Simulation summary

transition-state theory on optB88-vdW//r2SCAN+rVV10 predicts that the reaction CoCp(CO)2 → Co(C5H5)(CO)* + CO (CoCp(CO)2 = dicarbonyl(cyclopentadienyl)cobalt) at a full inhibitor layer of acetic acid (bound by AcOH + OH* → C2H3O2* + H2O; 0.7 per nm²) on methyl-functionalized amorphous SiO2 (model of SiOCH) with 2.8 Si-CH3/nm² and 1.4 OH/nm² (1.45 nm² cell, gas at 10 Pa) (remark: not checked against measurements; one patch of a glass that a learned potential made; the slab may have a lower form; with estimated vibrations) has a log₁₀ of the net reaction rate per surface site (s⁻¹) at 150 °C, side reactions ignored of -16.2, a log₁₀ of the net reaction rate per surface site (s⁻¹) at 250 °C, side reactions ignored of -13.2 and a log₁₀ of the net reaction rate per surface site (s⁻¹) at 350 °C, side reactions ignored of -11.2.
transition-state theory on rev-vdW-DF2//r2SCAN+rVV10 gives the reaction [C7H6O]* + Ru(tmm)(CO)3 → [C7H6O]Ru(tmm)(CO)2* + CO (Ru(tmm)(CO)3 = tricarbonyl(trimethylenemethane)ruthenium) at a full inhibitor layer of benzaldehyde (bound by benzaldehyde → benzaldehyde*; 2.2 per nm²), less one molecule per cell, on clean (100)-oriented TiN surface (1.78 nm² cell, gas at 10 Pa) (remark: not checked against measurements; from a constrained structure, not a true saddle; the separated products may be too high; with estimated vibrations) a log₁₀ of the net reaction rate per surface site (s⁻¹) at 150 °C, side reactions ignored of -11.1, a log₁₀ of the net reaction rate per surface site (s⁻¹) at 250 °C, side reactions ignored of -9.4 and a log₁₀ of the net reaction rate per surface site (s⁻¹) at 350 °C, side reactions ignored of -8.3.
transition-state theory on ωB97M-V//r2SCAN+rVV10 predicts that the reaction O-H* + MoO2Cl2 → O-MoO2Cl* + HCl at a full inhibitor layer of aniline (bound by aniline + NH2* → C6H6N* + NH3; 3.8 per nm²), less one molecule per cell, on (001)-oriented monoclinic HfO2 with an aminated surface of 3.8 NH2 bridges and 3.8 OH bridges per nm² (1.06 nm² cell, gas at 10 Pa) (remark: not checked against measurements; from a constrained structure, not a true saddle; the slab has a lower form; the true top may be higher; with estimated vibrations) has a log₁₀ of the net reaction rate per surface site (s⁻¹) at 250 °C, side reactions ignored of -1.6, a log₁₀ of the net reaction rate per surface site (s⁻¹) at 400 °C, side reactions ignored of 0.3 and a log₁₀ of the net reaction rate per surface site (s⁻¹) at 550 °C, side reactions ignored of 0.1.
transition-state theory on r2SCAN+rVV10 gives the reaction CH3S* → CH3* + S* at a full inhibitor layer of methanethiol (bound by MeSH → CH3S* + ½ H2; 8.1 per nm²) on clean (110) facet of W (1.48 nm² cell) (remark: this method missed its lab check on layers' densities and losses; a higher saddle may lie on the way; other bonds change too; the product can fall back, so it assumes a further step that takes 1 s; the products may lie far above their lowest places; with estimated vibrations) a log₁₀ of the net reaction rate per surface site (s⁻¹) at 150 °C, side reactions ignored of -1.1, a log₁₀ of the net reaction rate per surface site (s⁻¹) at 250 °C, side reactions ignored of -0.9, a log₁₀ of the net reaction rate per surface site (s⁻¹) at 350 °C, side reactions ignored of -0.9 and a log₁₀ of the net reaction rate per surface site (s⁻¹) at 450 °C, side reactions ignored of -0.8.
transition-state theory on rev-vdW-DF2//r2SCAN+rVV10 predicts that the reaction [C6H5S]* + Ru(tmm)(CO)3 → [C6H5S]Ru(tmm)(CO)2* + CO (Ru(tmm)(CO)3 = tricarbonyl(trimethylenemethane)ruthenium) at a full inhibitor layer of benzenethiol (bound by PhSH → C6H5S* + ½ H2; 1.9 per nm²) on clean (0001) facet of Ru (1.57 nm² cell, gas at 10 Pa) (remark: not checked against measurements; from a constrained structure, not a true saddle; with estimated vibrations) has a log₁₀ of the net reaction rate per surface site (s⁻¹) at 150 °C, side reactions ignored of -8.6, a log₁₀ of the net reaction rate per surface site (s⁻¹) at 250 °C, side reactions ignored of -7.2 and a log₁₀ of the net reaction rate per surface site (s⁻¹) at 350 °C, side reactions ignored of -6.2.
transition-state theory on r2SCAN+rVV10 gives the reaction HfCp(OMe)3 → Hf(OMe)3* + C5H5* (HfCp(OMe)3 = (cyclopentadienyl)trimethoxohafnium) on clean (111) facet of Cu (0.88 nm² cell, gas at 10 Pa) (remark: this method missed its lab check on sticking probabilities; crowded by its periodic images; the product can fall back, so it assumes a further step that takes 1 s) a log₁₀ of the net reaction rate per surface site (s⁻¹) at 150 °C, side reactions ignored of 3.0, a log₁₀ of the net reaction rate per surface site (s⁻¹) at 250 °C, side reactions ignored of 1.6, a log₁₀ of the net reaction rate per surface site (s⁻¹) at 350 °C, side reactions ignored of -0.4 and a log₁₀ of the net reaction rate per surface site (s⁻¹) at 450 °C, side reactions ignored of -2.1.